First-principles data

With PET-OMat-S+D3(BJ) (machine-learned potential), we obtain for Cd₆SSe₅ in P3m1, #156 (shear strain of +2.25% between the [0001] and [112̄0] directions) a strain energy Es of 0.542 meV per atom and a stress in shear of 0.277 GPa.
With HSE06@PBE, we obtain for WMo₂S₆ (tungsten molybdenum sulfide) in Cm, #8 (+1.5% [010] uniaxial strain) a calculated minimum direct band gap of 1.768 eV.
Calculations on ZrPtGe (zirconium platinum germanide) in F4̄3m, #216 with r2SCAN yield a conduction-band effective mass of 1.11 m₀.
With r2SCAN, we obtain for LaYCu2Sb4 in P4mm (-2.4% uniaxial strain along [100]) an electronic density of states near the Fermi level (within about 0.2 eV) of 0.236 states/eV per atom, a strain energy Es of 4.498 meV per atom and a longitudinal stress in uniaxial tension (+) or compression (−) of -2.442 GPa.
With PBEsol, we obtain for sodium bismuth disulfide in R3̄m, #166 (biaxial ε∥ = +1.6%, (0001) plane) an a of 4.077 angstrom, a c-axis length of 19.88 angstrom, a D_calc of 5.153 g/cc, an average nearest-neighbor distance of 2.856 angstrom, a shortest S nearest-neighbour distance of 2.833 angstrom and a d_max from S to its first coordination shell of 2.926 angstrom.
With PBE+U, we obtain for V₈Co₂O₁₅F₅ in Amm2, #38 a max. atomic spin moment ms of 2.690 μB.
Calculations on LiInS2 in Pna21 (+0.75% shear strain between [100] and [010]) with PBE yield a frequency of the lowest Γ-point optical mode (negative values denote imaginary frequencies) of 55.57 cm-1.
With PBE, we obtain for CdMn₃Te₄ (cadmium manganese telluride) in P3̄m1, #164 (at 4.5 gigapascals) a volume of 23.0 Å³ per atom.